First-principles data

Crystal, System, Method, Remark, Result
"biaxially strained Cl-covered Si(001)-(2×1), ε = +3.0%", "reaction GeH4(g) + Cl* → H* + GeH3Cl(g) (exchange with a surface group; the two bonds swap partners) at a surface Si atom, 2.51 nm² slab cell", RPBE//r2SCAN+rVV10, not checked against measurements, "adsorption energy prior to reaction, negative for binding 0.11 eV; reaction energy ΔE, separated reactants → separated products 0.08 eV; reaction energy from separated reactants to adsorbed products, before desorption 0.83 eV; desorption energy of the volatile product -0.75 eV"
α-cristobalite SiO2(101) with single silanols (one OH per surface Si) at 4.9 per nm², "reaction OH* + EtSH → SEt* + H2O (surface group's replacement), 1.63 nm² slab cell", r2SCAN+rVV10, not checked against measurements, "adsorption energy prior to reaction, negative for binding -0.64 eV; reaction energy ΔE, separated reactants → separated products 0.42 eV; E_rxn at the most stable site found (separated products vs. separated reactants) 0.35 eV; reaction energy from separated reactants to adsorbed products, before desorption -0.14 eV; desorption energy of the volatile product 0.56 eV"